Formula	Space group	Case	Theory	Result	lab value
BN	P-6m2	-	r²SCAN+rVV10	a 2.502 Å; unit-cell parameter c 6.449 Å; density 2.357 g cm⁻³; nearest-neighbor distance averaged over all atoms 1.445 Å; average interlayer spacing 3.224 Å	a = 2.504, c = 6.674 Å (α-BN, graphite type); BN (cubic (cBN), F-43m): density 3.43 g/cm³ (293 K)
ZnCo3Br8	-	two-dimensional crystal	r2SCAN	calculated band gap 1.5 eV	-
TiPtSiGe(010) surface	Pmc21	13.1 Å slab	PBE	DOS near EF (about ±0.2 eV) 0.691 states/eV per atom	-
vulcanite CuTe	Pmmn	two-dimensional crystal, 2-layer slab	LDA	WF 4.7 eV	-